Simulation summary

When TiRuO4(001) (space group P21/c) (thickness t = 9.7 Å) is calculated with PBEsol, the work function is 5.6 eV.